DFT results

| Compound | Space group | Case | Theory | Remark | Surface energy [J/m2] |
|---|---|---|---|---|---|
| tetragonal FeHfScMg (1 1 0) | P4mm, no. 99 | 6.5-Å-thick slab | HSE | doubtful: it includes the strain energy of another functional's geometry | 1.53 |